Simulation summary

r²SCAN gives the (110) surface of Mg5Hf3 in P4/mmm (11.0 Å film) a nearest-neighbor distance averaged over all atoms of 3.084 Å, a film thickness (nucleus to nucleus) of 9.036 Å and a minimum nearest-neighbour distance of 2.960 Å.
HSE predicts that a (001) slab of thenardite-type cadmium orthosilicate (11.8 Å thin film) has a nearest-neighbor distance averaged over all atoms of 1.804 Å, a film thickness (nucleus to nucleus) of 10.49 Å and a minimum nearest-neighbour distance of 1.636 Å.
HSE predicts that a (110) slab of monoclinic SrFeO2Cl in C2/m, #12 (10.8 Å thin film) (remark: not the ground state) has a nearest-neighbor distance averaged over all atoms of 2.177 Å, a film thickness (nucleus to nucleus) of 10.38 Å and a minimum nearest-neighbour distance of 1.847 Å.
r²SCAN gives a (110) slab of cubic ZrNiBi in F-43m, #216 (8.8 Å thin film) a nearest-neighbor distance averaged over all atoms of 2.615 Å, a film thickness (nucleus to nucleus) of 7.142 Å and a minimum nearest-neighbour distance of 2.526 Å.
r²SCAN predicts that a (11-20) slab of hexagonal Hf4C2AsSe in P-6m2, #187 (5.1 Å thin film) has a nearest-neighbor distance averaged over all atoms of 2.330 Å, a film thickness (nucleus to nucleus) of 4.120 Å and a minimum nearest-neighbour distance of 2.169 Å.
r²SCAN predicts that a (10-10) slab of rhombohedral MgLaPd2 in R-3m, #166 (7.8 Å thin film) has a nearest-neighbor distance averaged over all atoms of 2.712 Å, a film thickness (nucleus to nucleus) of 6.216 Å and a minimum nearest-neighbour distance of 2.568 Å.
r²SCAN gives a (101) slab of tetragonal Nb4VGa3 in I4/mcm, #140 (4.4 Å thin film) a nearest-neighbor distance averaged over all atoms of 2.571 Å, a film thickness (nucleus to nucleus) of 3.170 Å and a minimum nearest-neighbour distance of 1.968 Å.
r²SCAN gives a (100) slab of monoclinic Y5SiSe5 in C2/m, #12 (18.2 Å thin film) a nearest-neighbor distance averaged over all atoms of 2.827 Å, a film thickness (nucleus to nucleus) of 16.74 Å and a minimum nearest-neighbour distance of 2.734 Å.
r²SCAN predicts that a (11-20) slab of trigonal CsPbTlCl6 in P312, #149 (14.4 Å thin film) has a nearest-neighbor distance averaged over all atoms of 2.690 Å, a film thickness (nucleus to nucleus) of 12.97 Å and a minimum nearest-neighbour distance of 2.420 Å.
r²SCAN gives a (100) slab of tetragonal LaZnAs2 in P4/nmm, #129 (8.1 Å thin film) a nearest-neighbor distance averaged over all atoms of 2.631 Å, a film thickness (nucleus to nucleus) of 7.167 Å and a minimum nearest-neighbour distance of 2.435 Å.
r²SCAN gives a (100) slab of tetragonal BaIr2BAs in I4mm, #107 (9.9 Å thin film) a nearest-neighbor distance averaged over all atoms of 2.371 Å, a film thickness (nucleus to nucleus) of 9.190 Å and a minimum nearest-neighbour distance of 1.971 Å.
HSE predicts that a (001) slab of clinopyroxene manganese metagermanate (5.2 Å thin film) (remark: not the ground state) has a nearest-neighbor distance averaged over all atoms of 1.784 Å, a film thickness (nucleus to nucleus) of 5.060 Å and a minimum nearest-neighbour distance of 1.717 Å.
r²SCAN gives a (010) slab of orthorhombic ordered Mg0.5Zn0.5O in Pmc21, #26 (11.2 Å thin film) a nearest-neighbor distance averaged over all atoms of 1.928 Å, a film thickness (nucleus to nucleus) of 9.315 Å and a minimum nearest-neighbour distance of 1.879 Å.
GGA-PBEsol predicts that a (100)-oriented film of WPt2Ni (~10 Å slab cut parallel to {110} of the tetragonal parent structure, with Pd occupying the outermost Ni sites) has a nearest-neighbor distance averaged over all atoms of 2.622 Å, a height difference Δz between the highest and lowest atoms of 7.822 Å and a minimum distance d_min from a substitution site to any atom in the rest of the slab of 2.655 Å.
r²SCAN+D3(BJ) gives a nanosheet of orthorhombic ScTe3 in Cmcm, #63 (N = 2 layers) a nearest-neighbor distance averaged over all atoms of 3.000 Å, a height difference Δz between the highest and lowest atoms of 21.09 Å and a mean interlayer distance of 12.42 Å.
r²SCAN gives a (100) slab of orthorhombic Ru2AlP in Cmcm, #63 (4.6 Å thin film) a nearest-neighbor distance averaged over all atoms of 2.321 Å, a film thickness (nucleus to nucleus) of 3.509 Å and a minimum nearest-neighbour distance of 2.222 Å.
HSE predicts that the (010) surface of CdHg2STe2 in Cmc21 (7.7 Å film) has a nearest-neighbor distance averaged over all atoms of 2.600 Å, a film thickness (nucleus to nucleus) of 5.810 Å and a minimum nearest-neighbour distance of 2.435 Å.
r²SCAN gives the (10-10) surface of LaRh2 in P63/mmc (13.9 Å film) a nearest-neighbor distance averaged over all atoms of 2.798 Å, a film thickness (nucleus to nucleus) of 12.56 Å and a minimum nearest-neighbour distance of 2.598 Å.
r²SCAN predicts that the (010) surface of SrLaGa2 in P21/m (6.5 Å film) has a nearest-neighbor distance averaged over all atoms of 2.875 Å, a film thickness (nucleus to nucleus) of 4.702 Å and a minimum nearest-neighbour distance of 2.528 Å.
HSE predicts that the (110) surface of NaO in Cmce (4.3 Å film) has a nearest-neighbor distance averaged over all atoms of 1.879 Å, a film thickness (nucleus to nucleus) of 2.894 Å and a minimum nearest-neighbour distance of 1.499 Å.
r²SCAN gives a (10-10) slab of rhombohedral SrAu3 in R-3m, #166 (12.1 Å thin film) a nearest-neighbor distance averaged over all atoms of 2.849 Å, a film thickness (nucleus to nucleus) of 10.55 Å and a minimum nearest-neighbour distance of 2.705 Å.
GGA-PBEsol predicts that a (001) slab of tetragonal Co3PtNi2 in I41/amd, #141 (21.0 Å thin film) has a nearest-neighbor distance averaged over all atoms of 2.464 Å, a film thickness (nucleus to nucleus) of 19.27 Å and a minimum nearest-neighbour distance of 2.428 Å.
r²SCAN predicts that a (001) slab of monoclinic W2P3 in C2/m, #12 (7.6 Å thin film) has a nearest-neighbor distance averaged over all atoms of 2.395 Å, a film thickness (nucleus to nucleus) of 5.886 Å and a minimum nearest-neighbour distance of 2.363 Å.
r²SCAN predicts that the (101) surface of Ta5Mo2 in I4/mmm (9.6 Å film) has a nearest-neighbor distance averaged over all atoms of 2.716 Å, a film thickness (nucleus to nucleus) of 8.698 Å and a minimum nearest-neighbour distance of 2.616 Å.